Simulation summary

rev-vdW-DF2 gives RbReCl6 in R-3 a computed band gap of 0.00 eV.

evGW0@r²SCAN predicts that ScGa2Al2N5 in R3m (+1% biaxial strain in the (0001) plane, other dimensions held) has a computed band gap of 3.85 eV.

WC gives delafossite CuYO2 in R-3m (under biaxial strain of +2% in the (11-20) plane) a computed band gap of 2.52 eV. In experiments on unstrained CuYO2 (phase not stated), the optical gap is 3.5 eV.

SCAN+rVV10 gives ordered Zr0.5Ti0.5S2 in P-1 a computed band gap of 0.59 eV.

HISS predicts that AgPtLu2 in P4/mmm has a computed band gap of 0.00 eV.

DFT-r2SCAN gives AlInCuLiTe4 in I-4 a computed band gap of 1.53 eV.

vdW-DF-C09 predicts that CdZn2Se3 in Imm2 (at 1 GPa) has a computed band gap of 1.05 eV.

HSEsol predicts that CdSnSe2 in P4/mmm (on the lattice of CdHgSe2) has a computed band gap of 0.00 eV.

DFT-HSE06 gives ordered Ti0.5Zr1.5Ga in Fmm2 (lattice parameters set to HfZr3Ga2 values) a computed band gap of 0.00 eV.

DFT-HSE06 predicts that Ca3As2P in P-62m (-1.5% uniaxial strain along [0001]) has a computed band gap of 0.56 eV.

DD-r²SCANH predicts that SnHfO3 in R3m (-3% biaxial strain in the (0001) plane) has a computed band gap of 4.33 eV.

DFT-HSE06 predicts that InSr2NaI6 in R3 has a computed band gap of 3.89 eV.

DFT-r2SCAN predicts that AlIn3Sb3As in Cm has a computed band gap of 0.42 eV.

r²SCAN+D3(BJ) gives RbNaTeCl6 in P312 (-3.6% uniaxial strain along [1-100]) a computed band gap of 3.36 eV.

vdW-DF-cx predicts that Zn3Pb2Se4Te in R3m has a computed band gap of 0.16 eV.

HSE06+D3(BJ) gives SiS in Cmc21 (under biaxial strain of +3% in the (010) plane) (remark: doubtful) a computed band gap of 0.49 eV.